Computed values

Q: What does vdW-DF-cx give for HfTiNbN3 (P-3m1) (+3% uniaxial deformation along [0001])?
A: The mean density of states in a window of roughly ±0.4 eV centred on E_F is 0.405 states/eV per atom.